the reaction Ru(CH3CH(CH2)CH3)Cl3* → Ru(CH3C(CH2)CH3)Cl3* + H* on Al-terminated RuAl(100); r²SCAN+rVV10//rev-vdW-DF2 (remark: this method puts whole depositions too far uphill); reaction energy at infinite separation of the adsorbed species 0.29 eV
bare Mo(110), MoO2Cl2 adsorbed on a full inhibitor layer of hexafluoroacetylacetone (enol) (bound by Hhfac → C5HO2F6* + ½ H2; 2.6 per nm²), 1.54 nm² cell; r²SCAN+rVV10 (remark: not checked against measurements; it binds more strongly between the inhibitors); adsorption energy of the intact molecule, negative when bound -0.43 eV
the reaction hfac* + HCOOH* → Hhfac* + HCOO* on Ru(0001), Hhfac: hexafluoroacetylacetone (enol), hfac: hexafluoroacetylacetonate; rev-vdW-DF2; O-H bond length in the transition state (breaking bond) 1.37 Å; O-H bond length in the transition state (forming bond) 1.08 Å; abs(ν_imag) at the TS, rigid slab 115 cm-1; q_ads(TS), net Bader charge -1.57 e; zero-point energy contribution to the forward activation barrier -0.06 eV
polar orthorhombic Hf0.5Zr0.5O2 with Si substituting for 6.25% of the cations, (111) film at -2% biaxial strain, one quasi-random Hf15Zr15Si2O64 cell, uniform polarization reversal with the polar and spacer layers swapping roles; DFT-LDA (remark: not checked against measurements); energy barrier to polarisation reversal, ΔEb 12.9 meV per formula unit; energy of the polarization-reversed state with respect to the starting state, for a fixed dopant arrangement -0.5 meV per formula unit; ferroelectric polarization Ps along c, half of the total reversal 2P_s 45.7 μC/cm2
InGaZnO4 (P2/m), interstitial F next to interstitial F, Ga and Zn ordered in rows, charge -1, spin 1/2, about Cs symmetry, nucleus: In with 6 O at 2.14 to 2.24 Å, 3.12 Å from the atom with the most spin; r²SCAN on HSE06 geometries (remark: this charge is never the stable one; the sign means little, as η is near 1); ¹¹⁵In nuclear quadrupole coupling constant 161 MHz
Y in place of Hf paired with a vacancy of O at the 180° domain wall on (010) in polar orthorhombic (Pca21) HfO2, with the tetragonal pattern reversed and the polar layers in register, which is locally Pbca, charge +1, defect at (0, 0, 0) and (0.25, -0.25, -0.25) of the non-polar parent's cell, 3-fold O site, one defect per 53 Å² of wall, wall moving with oxygen crossing the cation plane; PBEsol on r²SCAN+rVV10 geometries (remark: not checked against measurements; the defect partly reverses its neighbours; the defect changes its form as the wall passes; a layer can be half reversed, so the wall's places are only nominal; a lower path may be missing; uncorrected for its images' field, which can attract the wall); Eb (wall step through the defect, easier direction) 1.012 eV; Ea for the wall step through the defect, harder direction 1.231 eV; maximum cumulative energy rise as the domain wall passes the defect, easier direction 1.257 eV; overall energy barrier for the domain wall to pass the defect, harder direction 1.324 eV
cyclo[C(CH2CH3)(SiH2)CHCHCHCH]* to cyclo[C(CH2CH3)(SiH)CHCHCHCH]* + H* over Ni-terminated δ-Ni2Si(100) (axes b < a < c); rev-vdW-DF2 (remark: not checked against measurements); reaction energy at infinite separation of the adsorbed species 0.03 eV
homonuclear pair of neutral zirconium atoms in isolation, lowest electronic state found, spin-unrestricted; scalar-relativistic CCSD(T) (remark: unlike r2SCAN's); number of excess majority-spin electrons at a distance of 0.3 Å 2; number of excess majority-spin electrons at a distance of 1.3 Å 2; number of excess majority-spin electrons at a distance of 1.4 Å 2; number of excess majority-spin electrons at a distance of 1.5 Å 2; number of excess majority-spin electrons at a distance of 1.6 Å 2; number of excess majority-spin electrons at a distance of 1.8 Å 2
hydroxylated monoclinic HfO2(-111), with 2.3 terminal OH and 2.3 bridging OH per nm², P atom (in C4H10O3P; bonded to 3 O and C) of reacted BuPO3H2 (split into C4H10O3P (on Hf) and H (on O)), coverage 0.76 per nm²; HSE06 ΔSCF on r²SCAN+rVV10 geometries (remark: not checked against measurements; other products may be lower); core-level P 2p3/2 binding-energy shift (relative to P bonded to 3 O and C in gaseous BuPO3H2) -0.90 eV
polar orthorhombic ZrO2 with Si substituting for 6.25% of the cations, (001) film at -1% biaxial strain, one quasi-random Zr30Si2O64 cell, uniform polarization reversal with the polar and spacer layers swapping roles; DFT (PBEsol) (remark: not checked against measurements); energy barrier to polarisation reversal, ΔEb 13.6 meV per formula unit; energy of the polarization-reversed state with respect to the starting state, for a fixed dopant arrangement 0.0 meV per formula unit; ferroelectric polarization Ps along c, half of the total reversal 2P_s 44.5 μC/cm2
gas-phase dissociative electron attachment e⁻ + ScCl2(OMe) → ScCl2⁻ + OCH3; B2GP-PLYP-D3(BJ)//ωB97X-D3(BJ) (remark: not checked against measurements); thermochemical threshold at 0 K 3.68 eV
Hg2Na (P6/mmm); r2SCAN meta-GGA (remark: the lattice has imaginary phonons at 295 K in one or more functionals); cell parameter a 5.086 Å; unit cell dimension c 3.249 Å [experiment: a = 5.029, c = 3.23 Å (modified AlB2 type)]
gaseous W(CF3)F5, name: pentafluoro(trifluoromethyl)tungsten; binary-encounter-Bethe (BEB) theory on Hartree-Fock orbitals with an ωB97M-V threshold (remark: not checked against measurements; its ionization threshold is unsure; Hartree-Fock's electronic state may differ from DFT's); maximum total EI cross section 11.7 Å²; electron energy at the ionization cross section maximum 128 eV
gas-phase ion-pair dissociation e⁻ + PdF3 → PdF2⁺ + F⁻ + e⁻; ωB97M-V//ωB97X-D3(BJ) (remark: not checked against measurements; a ground state's spin is unsure); thermochemical threshold at 0 K 10.06 eV
4H-SiC (P63mc), interstitial Si, net spin 1 μB at charge +3 and 0 μB at charge +2; HSE06 hybrid DFT (remark: one charge is never the lowest (negative U); such values missed their lab check); full width at half maximum of the emission band at 0 K for electron capture at charge +3 0.38 eV
2H-WS2 (P63/mmc), interstitial Li; HSE06 hybrid DFT (remark: a lower state may be missing; this method missed its lab check); highest stable charge state 1 e; lowest stable defect charge state 0.00 e
β-Si3N4(0001) with 6.0 Si-H and 6.0 NH per nm², surface Si atom (bonded to 3 N, and to O of the adsorbate; 0.1 Å below the adsorbate-free surface's top heavy atom) beside reacted atomic O (turned into OH (with H from the slab, on Si)), coverage 0.67 per nm²; PBEsol ΔSCF on r²SCAN+rVV10 geometries (remark: its lab check passed, but had no case like this; other products may be lower); Si 2p3/2 XPS binding energy referred to the vacuum level of the surface before adsorption and calibrated to a single measured peak 105.71 eV; Si 2p3/2 binding energy shift relative to the substrate peak 0.21 eV
amorphous SiO2 with a surface OH density of 4.1 nm⁻², C atom (in C16H41HfN4; bonded to 3 H and C; C-C 1.52 Å) of reacted Hf(NEt2)4 (turned into C16H41HfN4 (with H from the slab, on O)), coverage 0.34 per nm²; HSE06 ΔSCF on r²SCAN+rVV10 geometries (remark: not checked against measurements; one small patch, and a learned potential made the glass; the surface is metastable, as it has a lower form; other products may be lower); core-level C 1s binding-energy shift (relative to C bonded to 3 H and C in gaseous Hf(NEt2)4) -0.79 eV
elemental silicon (Si) (Fd-3m), substitutional Fe on the Si site at the Lomer dislocation core, Burgers vector 1/2⟨110⟩, line along ⟨110⟩, glide plane (001), core structure: 5/7 ring, one defect per 15.4 Å of line; r2SCAN meta-GGA (remark: the crystal between the cell's cores is strongly sheared); dNN(Fe) at the dislocation core, q = -1 2.47 Å; Löwdin charge on Fe at the dislocation core in charge state -1 1.03 e; Hirshfeld moment on the Fe atom at the dislocation core (q = -1) 3.71 μ_B; separation between the most favourable binding site and the centre of the dislocation core in charge state -1 3.0 Å; ΔV/V (Voronoi) of its most favorable site in the clean core (q = -1) 20.7 %
Ta(NMe2)5 adsorbed on fluorinated α-Al2O3(0001), with 15.3 bridging F per nm², coverage 0.73 per nm², intact; r²SCAN+rVV10; net Bader charge of the adsorbate 0.04 e; ΔE_vac on adsorption -0.15 eV
B + Br dissociation channel of the isolated BBr molecule; CCSD(T)//ωB97X-D3(BJ) (remark: not checked against measurements); ΔE_diss(0 K) 4.32 eV
O2 adsorption on clean P6_3mc ZnO(10-10), coverage 0.75 per nm², intact; ωB97M-V//r²SCAN+rVV10 (remark: not checked against measurements); energy of adsorption, negative when adsorption is favorable -0.19 eV
gas-phase dissociative electron attachment e⁻ + Ni(C2Me2)(CO)3 → Ni(C2Me2)(CO)2⁻ + CO, C2Me2: 2-butyne; ωB97M-V//ωB97X-D3(BJ) (remark: not checked against measurements; the double hybrid and the other functionals disagree); thermochemical threshold at 0 K 0.42 eV
substrate-free ZrO2 film 5 cation layers thick, cut parallel to the (112) plane of the tetragonal P42/nmc crystal, indexed on a 3.6 × 3.6 × 5.2 Å cell, bare, held to its symmetry; r²SCAN+rVV10 (remark: not checked against measurements; keeps its phase only while its symmetry is held; the k-mesh can miss a band edge); average bulk-based EA of the two surfaces 1.96 eV
amorphous mixed oxide of indium, gallium and zinc in the atomic proportions 3:1:1, In atom (bonded to 5 O; 3.93 Å from the defect) at an O vacancy (charge +2; the missing O was bonded to 2 In and 1 Ga; nearest metals Ga at 1.9 Å, In at 2.2 Å, In at 2.2 Å, In at 3.4 Å and In at 3.8 Å); HSE06 on r²SCAN geometries (remark: such values missed their lab check, which had only other elements; a learned potential made the glass; includes a lasting rearrangement of the glass); quadrupole coupling constant C_Q of ¹¹⁵In -280 MHz
the aqueous cleavage of the Ga-O bond of Ga(OH)2(H2O)-OSn(OH)3 (a cluster model of an oxide of In, Ga, Zn or Sn, such as IGZO or ITO) by H3PO4, 3 further explicit waters, etchant at 1 mol/L, a path on which the metal first binds the new group; ωB97M-V/SMD//B3LYP-D4 (remark: this method missed its lab check; no saddle was found, so a constrained structure stands in for it; includes the metal's uptake of water; the metal may hold too few waters; forms with a further bridge, which can be much lower, were left out); second-step (Ga–O bond scission) transition-state electronic energy relative to the reactants at infinite separation -133.7 kJ/mol
gaseous SiMe3(OtBu)⁺, doublet, cation of: (tert-butoxy)trimethylsilane; ωB97X-D3(BJ); distance from the Si centre to the nearest ligand C atom 1.840 Å; longest centre–ligand distance r_max(Si–C) 2.172 Å; Si–O separation 1.592 Å; min ∠C-Si-C 100 degrees; maximum bond angle θ(C-Si-C) 118 degrees; minimum C-Si-O angle 98 degrees
gas-phase reaction SbH2(SiH3) → SbH + SiH4; r²SCAN-D4//PBE0-D3(BJ) (remark: not checked against measurements); ΔH_298K for the reaction 119.6 kJ/mol
amorphous oxide of In and Ga in the atomic ratio 1:5, Ga atom (bonded to 4 O; 3.81 Å from the defect) at interstitial H (charge -1; as H on metal; nearest metals Ga at 1.7 Å, Ga at 1.8 Å, Ga at 2.3 Å, Ga at 2.8 Å and In at 3.3 Å); HSE06 on r²SCAN geometries (remark: such values missed their lab check; a learned potential made the glass; usually not the lowest form at this charge); ⁷¹Ga quadrupolar coupling constant C_Q -19.3 MHz
gas-phase reaction SiCl3(StBu) → SiCl3(SH) + Me2C=CH2; transition-state theory on PBE0-D3(BJ) (remark: not checked against measurements); log10 k∞ (s⁻¹) at 200 °C -4.9; log10 k∞ (s⁻¹) at 300 °C -1.5; log10 k∞ (s⁻¹) at 400 °C 0.8
titanium disilicide (TiSi2) (Fddd), (011)-oriented surface, outer planes as cut: Ti2/Si2/Si2/Ti2 at depths of 0.0/1.0/2.0/3.0 Å, axes: 4.8 × 8.3 × 8.5 Å; RPBE//rev-vdW-DF2 (remark: not checked against measurements); work function Φ 2.74 eV [experiment: TiSi2 (Fddd): work function = 3.95 eV]
the reaction CHNHC* → CHNC* + H* on Ir(111); r²SCAN+rVV10//rev-vdW-DF2 (remark: the same calculation in rev-vdW-DF2 missed its lab check); energy barrier for the surface reaction from the adsorbed initial state 1.34 eV